According to GLLB-SC, SO2 in Aea2 (at 2 GPa) has a mean electron effective mass of 2.42 m_e.
At the WC level, potassium tetrachloroaurate in P21/c shows a mean electron effective mass of 0.91 m_e.
According to r²SCAN+D3(BJ), InSH in Pm (-2% uniaxial strain along [001]) has a mean electron effective mass of 0.34 m_e.
At the rev-vdW-DF2 level, AsSeBr in P3m1 shows a mean electron effective mass of 0.40 m_e.
According to DFT (LDA), C2F3N in P21/c (at 1.5 GPa) (remark: doubtful) has a mean electron effective mass of 2.82 m_e.
According to DFT-HSE06, Cs6OSe2 in P-3m1 has a mean electron effective mass of 0.33 m_e.
At the DFT-r2SCAN level, K2LaSbTe3S in Pm (remark: doubtful) shows a mean electron effective mass of 0.33 m_e.
At the AM05 level, GeTiO3 in P4mm (at 4 GPa) (remark: doubtful) shows a mean electron effective mass of 1.07 m_e.
According to DFT-HSE06, IrSbP in P21/c (+1.6% biaxial strain in the (001) plane) has a mean electron effective mass of 0.40 m_e.
At the mBJ level, YbBiO4 in I41/amd (on the lattice of YbVO4) shows a mean electron effective mass of 0.35 m_e.
According to DFT (LDA), C10H3Br2Cl2IN2 in P1 (remark: doubtful) has a mean electron effective mass of 5.35 m_e.
According to DFT-PBEsol, NaScSn2O6 in P4/mmm has a mean electron effective mass of 0.24 m_e.
At the DFT-PBEsol level, MgLa2HfO6 in R-3 (on the lattice of MgLa2GeO6) shows a mean electron effective mass of 1.74 m_e.
According to DFT-HSE06, ZnSiPBi in Cc has a mean electron effective mass of 0.37 m_e.
At the r²SCAN+D3(BJ) level, C8H8OSe2 in P-1 (at 2 GPa) (remark: doubtful) shows a mean electron effective mass of 3.76 m_e.
According to SCC-DFTB+LJ (tight binding), C34H22S4 in C2/m (remark: doubtful: the cell may not be fully relaxed) has a mean electron effective mass of 6.85 m_e.